Calculated properties

NaBa4P3O in I4/mcm by r2SCAN+rVV10 → electric field gradient Vzz at Na 1.12 ×10²¹ V/m², (Vxx − Vyy)/Vzz at the Na site 0.00, magnitude of the Na quadrupole coupling constant 2.82 MHz, highest zero-field quadrupole resonance frequency of the Na nuclei 1.41 MHz, electric field gradient Vzz at Ba 8.42 ×10²¹ V/m², (Vxx − Vyy)/Vzz at the Ba site 0.88
CoAl2O4 spinel by r2SCAN+U → electric field gradient Vzz at Co 0.00 ×10²¹ V/m², electric field gradient Vzz at Al -0.96 ×10²¹ V/m², (Vxx − Vyy)/Vzz at the Al site 0.00, magnitude of the Al quadrupole coupling constant 3.40 MHz, highest zero-field quadrupole resonance frequency of the Al nuclei 1.02 MHz, electric field gradient Vzz at O 0.85 ×10²¹ V/m²
cubic CuAlCr4Se8 in F-43m by r2SCAN → electric field gradient Vzz at Cu 0.00 ×10²¹ V/m², electric field gradient Vzz at Al 0.00 ×10²¹ V/m², electric field gradient Vzz at Cr -0.84 ×10²¹ V/m², (Vxx − Vyy)/Vzz at the Cr site 0.00, magnitude of the Cr quadrupole coupling constant 3.06 MHz, highest zero-field quadrupole resonance frequency of the Cr nuclei 1.53 MHz
Pt3Al in Pm-3m by r2SCAN → electric field gradient Vzz at Al 0.00 ×10²¹ V/m²
Au4InSnSb2 in I4/mmm by r2SCAN → electric field gradient Vzz at Sb 4.34 ×10²¹ V/m², (Vxx − Vyy)/Vzz at the Sb site 0.00, magnitude of the Sb quadrupole coupling constant 57.0 MHz, highest zero-field quadrupole resonance frequency of the Sb nuclei 17.1 MHz
Fe5CoRh2 in I4/mmm by r2SCAN → electric field gradient Vzz at Co 0.22 ×10²¹ V/m², (Vxx − Vyy)/Vzz at the Co site 0.00, magnitude of the Co quadrupole coupling constant 2.22 MHz, highest zero-field quadrupole resonance frequency of the Co nuclei 0.476 MHz, electric field gradient Vzz at Rh 1.11 ×10²¹ V/m², (Vxx − Vyy)/Vzz at the Rh site 0.00
C5NCl5 in Pc by r2SCAN+rVV10 → electric field gradient Vzz at N -8.75 ×10²¹ V/m², (Vxx − Vyy)/Vzz at the N site 0.07, magnitude of the N quadrupole coupling constant 4.33 MHz, highest zero-field quadrupole resonance frequency of the N nuclei 3.32 MHz
monoclinic Rb3Ce2CdS6 in C2/m by r2SCAN+rVV10 → electric field gradient Vzz at Cd 1.84 ×10²¹ V/m², (Vxx − Vyy)/Vzz at the Cd site 0.30
monoclinic Fe(SO4)F in C2/c by r2SCAN+U → electric field gradient Vzz at F 11.4 ×10²¹ V/m², (Vxx − Vyy)/Vzz at the F site 0.22
tetragonal NbPt12Sn3 in P4/mmm by r2SCAN → electric field gradient Vzz at Nb 1.09 ×10²¹ V/m², (Vxx − Vyy)/Vzz at the Nb site 0.00, magnitude of the Nb quadrupole coupling constant 8.43 MHz, highest zero-field quadrupole resonance frequency of the Nb nuclei 1.40 MHz
C10H18Cl4N4O2W in C2/c by r2SCAN+rVV10 → electric field gradient Vzz at W -42.0 ×10²¹ V/m², (Vxx − Vyy)/Vzz at the W site 0.03, electric field gradient Vzz at O -18.7 ×10²¹ V/m², (Vxx − Vyy)/Vzz at the O site 0.90, magnitude of the O quadrupole coupling constant 11.6 MHz, highest zero-field quadrupole resonance frequency of the O nuclei 3.11 MHz
orthorhombic NaSrBr2Cl in Cmcm by r2SCAN+rVV10 → electric field gradient Vzz at Na -0.62 ×10²¹ V/m², (Vxx − Vyy)/Vzz at the Na site 0.31, magnitude of the Na quadrupole coupling constant 1.57 MHz, highest zero-field quadrupole resonance frequency of the Na nuclei 0.796 MHz, electric field gradient Vzz at Sr -2.10 ×10²¹ V/m², (Vxx − Vyy)/Vzz at the Sr site 0.34
cubic Sr2CaRhO6 in Fm-3m by r2SCAN → electric field gradient Vzz at Sr 0.171 ×10²¹ V/m², (Vxx − Vyy)/Vzz at the Sr site 0.00, magnitude of the Sr quadrupole coupling constant 1.26 MHz, highest zero-field quadrupole resonance frequency of the Sr nuclei 0.210 MHz, electric field gradient Vzz at Ca -0.009 ×10²¹ V/m², (Vxx − Vyy)/Vzz at the Ca site 0.00
trigonal Cs2Tl12O7 in P-3 by r2SCAN+rVV10 → electric field gradient Vzz at Cs -7.41 ×10²¹ V/m², (Vxx − Vyy)/Vzz at the Cs site 0.00, magnitude of the Cs quadrupole coupling constant 0.615 MHz, highest zero-field quadrupole resonance frequency of the Cs nuclei 0.132 MHz
monoclinic Sr2VN3 in C2/c by r2SCAN → electric field gradient Vzz at V 3.31 ×10²¹ V/m², (Vxx − Vyy)/Vzz at the V site 0.49, magnitude of the V quadrupole coupling constant 4.17 MHz, highest zero-field quadrupole resonance frequency of the V nuclei 0.871 MHz
hexagonal Y3PtGa3Si2 in P-62m by r2SCAN → electric field gradient Vzz at Si -4.64 ×10²¹ V/m², (Vxx − Vyy)/Vzz at the Si site 0.00
Ba2Mn2As2O in C2/m by r2SCAN → electric field gradient Vzz at O 2.98 ×10²¹ V/m², (Vxx − Vyy)/Vzz at the O site 0.04, magnitude of the O quadrupole coupling constant 1.84 MHz, highest zero-field quadrupole resonance frequency of the O nuclei 0.553 MHz
monoclinic LiSr2InB4O10 in P21/c by r2SCAN → electric field gradient Vzz at Li -0.069 ×10²¹ V/m², (Vxx − Vyy)/Vzz at the Li site 0.51, magnitude of the Li quadrupole coupling constant 0.066 MHz, highest zero-field quadrupole resonance frequency of the Li nuclei 0.035 MHz, electric field gradient Vzz at In -5.22 ×10²¹ V/m², (Vxx − Vyy)/Vzz at the In site 0.67
orthorhombic BaAgSn2S4 in Cmcm by r2SCAN+rVV10 → electric field gradient Vzz at Sn -4.62 ×10²¹ V/m², (Vxx − Vyy)/Vzz at the Sn site 0.68
orthorhombic La2YAgS5 in Cmc21 by r2SCAN → electric field gradient Vzz at Ag 14.9 ×10²¹ V/m², (Vxx − Vyy)/Vzz at the Ag site 0.22, electric field gradient Vzz at Y -4.35 ×10²¹ V/m², (Vxx − Vyy)/Vzz at the Y site 0.63
orthorhombic Rb2PH in Pnma by r2SCAN+rVV10 → electric field gradient Vzz at Rb -1.17 ×10²¹ V/m², (Vxx − Vyy)/Vzz at the Rb site 0.38, magnitude of the Rb quadrupole coupling constant 3.78 MHz, highest zero-field quadrupole resonance frequency of the Rb nuclei 1.93 MHz, electric field gradient Vzz at P 11.0 ×10²¹ V/m², (Vxx − Vyy)/Vzz at the P site 0.02
rhombohedral Zn2GaSbO6 in R3 by r2SCAN → electric field gradient Vzz at Ga 0.78 ×10²¹ V/m², (Vxx − Vyy)/Vzz at the Ga site 0.00, magnitude of the Ga quadrupole coupling constant 3.24 MHz, highest zero-field quadrupole resonance frequency of the Ga nuclei 1.62 MHz, electric field gradient Vzz at Sb 0.49 ×10²¹ V/m², (Vxx − Vyy)/Vzz at the Sb site 0.00
Cu3ScSe3 in R-3 by r2SCAN → electric field gradient Vzz at Cu -1.11 ×10²¹ V/m², (Vxx − Vyy)/Vzz at the Cu site 0.42, magnitude of the Cu quadrupole coupling constant 5.92 MHz, highest zero-field quadrupole resonance frequency of the Cu nuclei 3.04 MHz, electric field gradient Vzz at Sc 0.59 ×10²¹ V/m², (Vxx − Vyy)/Vzz at the Sc site 0.00
monoclinic Ta3Nb2W in P21/m by r2SCAN → electric field gradient Vzz at W 3.41 ×10²¹ V/m², (Vxx − Vyy)/Vzz at the W site 0.62
monoclinic Ba2Mn(OH)6 in P21/c by r2SCAN+U → electric field gradient Vzz at Ba 4.90 ×10²¹ V/m², (Vxx − Vyy)/Vzz at the Ba site 0.71, magnitude of the Ba quadrupole coupling constant 28.0 MHz, highest zero-field quadrupole resonance frequency of the Ba nuclei 15.1 MHz, electric field gradient Vzz at Mn 5.60 ×10²¹ V/m², (Vxx − Vyy)/Vzz at the Mn site 0.40
hexagonal Ba3AcIr2O9 in P63/mmc by r2SCAN → electric field gradient Vzz at Ac -33.5 ×10²¹ V/m², (Vxx − Vyy)/Vzz at the Ac site 0.00
tetragonal Ca7Pd4Sn13 in P4/m by r2SCAN → electric field gradient Vzz at Pd -3.53 ×10²¹ V/m², (Vxx − Vyy)/Vzz at the Pd site 0.18, magnitude of the Pd quadrupole coupling constant 56.3 MHz, highest zero-field quadrupole resonance frequency of the Pd nuclei 16.8 MHz
tetragonal BaRhIrAs2 in I-4m2 by r2SCAN → electric field gradient Vzz at As -5.25 ×10²¹ V/m², (Vxx − Vyy)/Vzz at the As site 0.18, magnitude of the As quadrupole coupling constant 39.5 MHz, highest zero-field quadrupole resonance frequency of the As nuclei 19.8 MHz
monoclinic Si3PH9 in P21/c by r2SCAN+rVV10 → electric field gradient Vzz at P -5.18 ×10²¹ V/m², (Vxx − Vyy)/Vzz at the P site 0.08
tetragonal La15Mg4Al in P4/mmm by r2SCAN → electric field gradient Vzz at Al -0.18 ×10²¹ V/m², (Vxx − Vyy)/Vzz at the Al site 0.00, magnitude of the Al quadrupole coupling constant 0.651 MHz, highest zero-field quadrupole resonance frequency of the Al nuclei 0.195 MHz
tetragonal In2Se5 in I4/m by r2SCAN+rVV10 → electric field gradient Vzz at In -5.69 ×10²¹ V/m², (Vxx − Vyy)/Vzz at the In site 0.00, magnitude of the In quadrupole coupling constant 106 MHz, highest zero-field quadrupole resonance frequency of the In nuclei 17.7 MHz
monoclinic Ag5PaS5 in C2/m by r2SCAN → electric field gradient Vzz at Pa -19.0 ×10²¹ V/m², (Vxx − Vyy)/Vzz at the Pa site 0.26